First-principles data

Task: estimate the r²SCAN result for CaO in F-43m.
Answer: energy relative to the rocksalt structure 248.9 meV/atom